First-principles data

| compound | symmetry | system | method | remark | result |
|---|---|---|---|---|---|
| InBiSb<sub>2</sub>O<sub>6</sub> | No. 7 | - | PBEsol | - | bulk elastic modulus 27 GPa |
| YbHgSn intermetallic | No. 186 | -1% (0001) biaxial strain | HSE06 | doubtful | density of states N(E) averaged over approximately E<sub>F</sub> ± 0.2 eV 0.109 states/eV per atom |
| yttrium manganese ruthenium germanide YMnRuGe<sub>2</sub> | No. 22 | - | HSE06 | - | atomic volume 17.6 A^3/atom |
| potassium platinum telluride K<sub>2</sub>PtTe<sub>2</sub> | No. 36 | - | r2SCAN | doubtful | directional harmonic mean hole mass ⟨1/m<sub>h</sub>*⟩⁻¹ 1.674 m0 |
| Hf<sub>3</sub>Se<sub>4</sub>Te<sub>2</sub> | No. 12 | -1.5% (100) biaxial strain | r2SCAN+rVV10 | - | calculated band gap 0.00 eV |
| Pb<sub>3</sub>Cd<sub>2</sub>SeTe<sub>4</sub> | No. 166 | - | r2SCAN | - | calculated band gap 0.37 eV |
| Ga2BSb3 | P3m1 | - | PBEsol | - | bulk elastic modulus 62 GPa |
| aluminum tin telluride AlSnTe<sub>3</sub> | No. 162 | - | rVV10 | - | atomic volume 33.3 A^3/atom |
| Pt2Mo-type VNi<sub>2</sub> | No. 71 | +0.8% (010) biaxial strain | AM05 | - | density of states N(E) averaged over approximately E<sub>F</sub> ± 0.2 eV 0.882 states/eV per atom; average band velocity magnitude at E<sub>F</sub> 3.355 10⁵ m/s |
| iron germanide FeGe<sub>2</sub> | No. 140 | at 9 GPa | AM05 | - | net magnetization 0.34 μ_B/atom |
| Al<sub>3</sub>AsSb<sub>2</sub> | No. 156 | under biaxial strain of -2.4% in the (0001) plane, other dimensions fixed | WC | - | calculated band gap 0.50 eV |
| PbNbP2O8 | C2/m | - | TM | - | atomic volume 13.6 A^3/atom |